We ran LAK on r2SCAN geometries on an O atom (bonded to 1 In, 1 Ga and 2 Zn; 3.19 Å from the defect) at an O vacancy (charge 0; the missing O was bonded to 2 In and 1 Ga; nearest metals Ga at 1.8 Å, In at 1.8 Å, In at 2.7 Å, Ga at 2.9 Å and Zn at 3.3 Å) in amorphous InGaZnO₄ with a low mass density of 5.53 g cm⁻³ (remark: such values missed their lab check; a learned potential made the glass) and found that its NQCC C_Q for ¹⁷O is -4.02 MHz.